Computed values

Formula; Symmetry; Case; Method; Magnetic moment per atom [μ_B/atom]
MnB; Cmcm; (001) surface, 17.6 Å film; HSEsol; 1.33
Fe5CoNi4; -; (110) slab, thickness ≈ 8 Å, indexed as {310} in the underlying tetragonal cell, Pd substituted for the outermost Fe; r2SCAN; 1.73